DFT results

[GGA-PBEsol] wurtzite-kesterite Ag2ZnSiS4, oxygen dopant on a sulfur site (site 2 of 4), 1 of 16 replaced: substitution energy = -1.6 eV